Simulation summary

- lanthanum nickel aluminum oxide La$_{2}$NiAlO$_{6}$ (R-3, rhombohedral), ferromagnetic order: DFT (PBEsol) net spin moment 0.10 μ_B/atom
- TiTaNiGa$_{5}$ intermetallic (P4/mmm, tetragonal): vdW-DF net spin moment 0.07 μ_B/atom